Computed values

crystal; space group; case; method; result
hexagonal BaMo3Se3; P63/m; -; optB86b-vdW; density of states N(E) averaged over approximately EF ± 0.4 eV 0.481 states/eV per atom
hexagonal BaRuY3; P63/mmc; neutral Y vacancy, 30-atom cell, from the pure elements; PET-OMat-S (machine-learned potential); formation energy 1.99 eV